DFT results

## amorphous In-Ga-Zn oxide (In:Ga:Zn = 1:3:2), O atom (bonded to 2 Ga and 1 Zn; 2.47 Å from the defect) at an O vacancy (charge +2; the missing O was bonded to 1 In and 3 Ga; nearest metals Ga at 2.2 Å, In at 2.3 Å, Ga at 2.5 Å, Ga at 2.6 Å and Ga at 3.0 Å)
LAK on r2SCAN geometries results
remark: such values missed their lab check; a learned potential made the glass
¹⁷O QCC (C_Q): -5.37 MHz

## amorphous InGaZnO4 with a low mass density of 5.24 g cm⁻³, O atom (bonded to 2 In and 2 Zn at 2.02 to 2.15 Å), non-defective cell, melt-quench realization 5
r²SCAN results
remark: such values missed their lab check; a learned potential made the glass
¹⁷O QCC (C_Q): 1.47 MHz
ηQ: 0.09

## amorphous oxide of In and Ga in the atomic ratio 3:1, O atom (bonded to 3 In; 3.05 Å from the defect) at interstitial H (charge -1; as H on metal; nearest metals Ga at 1.7 Å, In at 1.7 Å, Ga at 2.6 Å, In at 2.9 Å and In at 3.4 Å)
LAK on r2SCAN geometries results
remark: such values missed their lab check; a learned potential made the glass; usually not the lowest form at this charge; includes a lasting rearrangement of the glass
¹⁷O QCC (C_Q): 4.69 MHz

## amorphous phase of In-Ga-Zn-O with 4:2:3 cation stoichiometry, O atom (bonded to 3 In and 1 Ga; 3.55 Å from the defect) at an O vacancy (charge +2; the missing O was bonded to 2 In and 1 Zn; nearest metals Zn at 2.0 Å, In at 2.4 Å, In at 2.6 Å, In at 3.1 Å and Zn at 3.1 Å)
HSE06 on r2SCAN geometries results
remark: such values missed their lab check; a learned potential made the glass; the sign means little, as η is near 1
¹⁷O QCC (C_Q): 1.56 MHz

## amorphous phase of In-Ga-Zn-O with 3:1:2 cation stoichiometry, O atom (bonded to 1 In and 3 Zn; to 1 In and 2 Zn without the defect; 2.58 Å from the defect) at an O vacancy holding one H (charge +1; as H on metal; the missing O was bonded to 2 In and 2 Zn; nearest metals Zn at 1.8 Å, In at 2.1 Å, In at 2.5 Å, Zn at 2.6 Å and In at 3.1 Å)
HSE06 on r2SCAN geometries results
remark: such values missed their lab check; a learned potential made the glass
¹⁷O QCC (C_Q): -3.55 MHz

## amorphous oxide of In and Ga in the atomic ratio 2:1, O atom (bonded to 3 In and 1 Ga; 3.27 Å from the defect) at interstitial H (charge -1; as H on metal; nearest metals In at 1.8 Å, In at 2.2 Å, Ga at 2.3 Å, In at 2.6 Å and Ga at 3.5 Å)
r²SCAN results
remark: such values missed their lab check; a learned potential made the glass; usually not the lowest form at this charge
¹⁷O QCC (C_Q): 2.26 MHz
ηQ: 0.66

## amorphous phase of In-Ga-Zn-O with 5:1:6 cation stoichiometry, O atom (bonded to 4 In; 2.27 Å from the defect) at an O vacancy holding one H (charge -1; as H on metal; the missing O was bonded to 4 In; nearest metals In at 1.7 Å, In at 2.2 Å, In at 2.3 Å, In at 2.6 Å and In at 3.7 Å)
LAK on r2SCAN geometries results
remark: such values missed their lab check; a learned potential made the glass; it may ionize in a larger cell; metals trap two of the electrons, and in HSE06 such forms are almost never as stable as charge +1
¹⁷O QCC (C_Q): -1.93 MHz

## amorphous In-Ga-Zn oxide (In:Ga:Zn = 1:3:6), O atom (bonded to 1 Ga and 2 Zn at 1.79 to 1.95 Å), defect-free, quenched sample 1
HSE06 on r2SCAN geometries results
remark: such values missed their lab check; a learned potential made the glass
¹⁷O QCC (C_Q): 5.53 MHz

## amorphous oxide of In and Ga in the atomic ratio 1:1, O atom (bonded to 1 In and 2 Ga; 2.82 Å from the defect) at an O vacancy (charge +2; the missing O was bonded to 2 In and 1 Ga; nearest metals Ga at 2.5 Å, In at 2.5 Å, In at 2.6 Å, Ga at 2.7 Å and In at 3.4 Å)
LAK on r2SCAN geometries results
remark: such values missed their lab check; a learned potential made the glass
¹⁷O QCC (C_Q): 5.51 MHz

## amorphous phase of In-Ga-Zn-O with 1:2:1 cation stoichiometry, O atom (bonded to 2 Ga and 1 Zn at 1.84 to 1.98 Å), non-defective cell, melt-quench realization 4
r2SCAN with semicore states results
remark: such values missed their lab check; a learned potential made the glass
¹⁷O QCC (C_Q): 5.32 MHz

## amorphous oxide of In and Ga in the atomic ratio 1:5, O atom (bonded to 1 In and 2 Ga at 1.84 to 2.15 Å), non-defective cell, melt-quench realization 2
r²SCAN results
remark: such values missed their lab check; a learned potential made the glass
¹⁷O QCC (C_Q): 4.59 MHz
ηQ: 0.68

## amorphous In-Ga-Zn oxide (In:Ga:Zn = 2:3:1), O atom (bonded to 1 In and 2 Ga at 1.84 to 2.18 Å) (the higher in coupling of 2 such), defect-free, quenched sample 2
r²SCAN results
remark: such values missed their lab check; a learned potential made the glass
¹⁷O QCC (C_Q): 5.24 MHz
ηQ: 0.64